* α-quartz SiO2(0001), fully dehydroxylated, Si–O–Si bridged, etch step (*O)3SiF + HF(g) + NH3(g) → (*O)2SiF2 + *OH + NH3(g) (HF breaking the Si-O back bond, with NH3 as the proton's relay; once the site has reacted with 1 HF), lateral cell size: 1.44 nm²: rev-vdW-DF2//r2SCAN+rVV10 (remark: r2SCAN+rVV10 missed its lab check on barriers) activation barrier (from the adsorbed state) 0.22 eV, transition-state energy (relative to the separated reactants) -0.76 eV, reverse barrier (from an intermediate) 0.11 eV, overall barrier (largest rise from any state to a later one, desorption included) 0.72 eV